Computed values

Cs$_7$Fe$_4$S$_8$ (Cc); r²SCAN+rVV10; energy separation to the next valence band of the same spin: 0.00 eV; depth of the opposite-spin valence-band top below the VBM: 0.19 eV